First-principles data

* Na$_2$BiInTe$_4$ [P2/m, #10]: r2SCAN+rVV10 electrons per atom (filled shells, Te 5s) 1.8, band centre from the valence band top (filled shells, Te 5s) -10.29 eV, electrons per atom (filled shells, Te 5p) 4.6, band centre from the valence band top (filled shells, Te 5p) -1.71 eV
* Li$_2$BaSb$_2$ [I4/mmm, #139]: r2SCAN+rVV10 shifted to the HSE06 gap refractive index at long wavelengths 3.47, electronic permittivity 12.0, refractive index at 589 nm 3.29, birefringence at long wavelengths 0.673, birefringence at 589 nm 0.046, onset of direct absorption at 1 per μm 0.88 eV